Calculated properties

1. CsErSiS4 [P2_12_12_1, No. 19], at 300 K: r2SCAN+rVV10 κL along a 1.0 W/m·K, lattice thermal conductivity along [010] 1.5 W/m·K, LTC along the c-axis 0.51 W/m·K
2. barium yttrium oxide [Pnma, No. 62], electrons in the conduction band: r2SCAN + SOC maximum S²σ/τ at 300 K 4.0 ×10¹⁰ W/(m K² s), maximum S²σ/τ at 600 K 12 ×10¹⁰ W/(m K² s), maximum S²σ/τ at 900 K 20 ×10¹⁰ W/(m K² s)
3. ordered Mg0.2Zn0.8Se [P3m1, No. 156]: r2SCAN elastic constant C11 97.9 GPa, elastic constant C12 46.6 GPa, elastic constant C13 36.3 GPa, elastic constant C33 117 GPa, elastic constant C44 20.8 GPa, elastic constant C14 -0.3 GPa
4. sodium hexachlorohafnate [R-3, No. 148], at 300 K: r2SCAN+rVV10 cutoff frequency for 50% of the phonon heat transport 34 cm-1, cutoff frequency for 90% of the phonon heat transport 142 cm-1
5. Al2SnS4 [Cccm, No. 66], electrons in the conduction band: HSE06 + SOC absolute Seebeck coefficient S(T = 900 K) at doping level N = 1e+18 cm⁻³ -669 μV/K, absolute Seebeck coefficient S(T = 900 K) at doping level N = 1e+19 cm⁻³ -471 μV/K, absolute Seebeck coefficient S(T = 900 K) at doping level N = 1e+20 cm⁻³ -281 μV/K, absolute Seebeck coefficient S(T = 900 K) at doping level N = 1e+21 cm⁻³ -136 μV/K
6. Ag2CdSiTe3S [Cm], holes: r2SCAN + SOC (remark: The undoped crystal's own electrons and holes change the coefficient by 10 μV/K or more up to 10¹⁹ per cm³ at 900 K, and the second set's often at heavier doping and lower temperature too. Those values hang on the gap, and on giving electrons and holes the same relaxation time. r2SCAN usually makes a gap too narrow. HSE06 gives these bands a gap of 1.13 eV) absolute Seebeck coefficient S(T = 300 K) at doping level N = 1e+18 cm⁻³ 467 μV/K, absolute Seebeck coefficient S(T = 300 K) at doping level N = 1e+19 cm⁻³ 278 μV/K, absolute Seebeck coefficient S(T = 300 K) at doping level N = 1e+20 cm⁻³ 131 μV/K, absolute Seebeck coefficient S(T = 300 K) at doping level N = 1e+21 cm⁻³ 53 μV/K
7. Lu6WO12 [R-3], at 300 K: r2SCAN third-order force as a percentage of the second-order force for classical thermal displacements 15, percentage share of four-phonon interactions in the scattering of heat-conducting phonons 14, tunnelling contribution as a percentage of thermal conductivity 12
8. Zn2TeO5 [C2/c, No. 15], at 600 K: r2SCAN median MFP of heat-carrying phonons 4.9 nm, median vg of heat-carrying phonons 2.6 km s⁻¹, median heat-carrier lifetime 1.7 ps
9. HfCoAs [Pnma, No. 62], hole-type charge carriers: r2SCAN + SOC (remark: The undoped crystal's own electrons and holes change the coefficient by 10 μV/K or more up to 10²¹ per cm³ at 300 K, up to 10²¹ at 600 K and up to 10²¹ at 900 K, and the second set's often at heavier doping and lower temperature too. Those values, of which some even have their sign reversed, hang on the overlap, and on giving electrons and holes the same relaxation time. r2SCAN can close a real gap. HSE06 gives these bands no gap) absolute Seebeck coefficient S(T = 300 K) at doping level N = 1e+18 cm⁻³ -33 μV/K, absolute Seebeck coefficient S(T = 300 K) at doping level N = 1e+19 cm⁻³ -31 μV/K, absolute Seebeck coefficient S(T = 300 K) at doping level N = 1e+20 cm⁻³ -8 μV/K, absolute Seebeck coefficient S(T = 300 K) at doping level N = 1e+21 cm⁻³ 73 μV/K
10. NaHg2O2I [P6_222, No. 180]: r2SCAN (remark: signs depend on the cell's orientation) electronic term of the EO tensor element r41 0.00 pm/V
11. ZnCoSi2O6 [C2/c, No. 15]: r2SCAN+U average Zn vibrational frequency ωav 189 cm-1, average Co vibrational frequency ωav 202 cm-1, average Si vibrational frequency ωav 589 cm-1, average O vibrational frequency ωav 513 cm-1
12. aluminium oxyfluoride [Pnma, No. 62]: r2SCAN u_rms(Al) along a at 298 K 0.062 angstrom, root-mean-square displacement of aluminum atoms along b at 298 K 0.067 angstrom, r.m.s. amplitude of thermal vibration of Al along the c-axis at T = 298 K 0.069 angstrom, u_rms(O) along a at 298 K 0.067 angstrom, root-mean-square displacement of oxygen atoms along b at 298 K 0.069 angstrom, r.m.s. amplitude of thermal vibration of O along the c-axis at T = 298 K 0.078 angstrom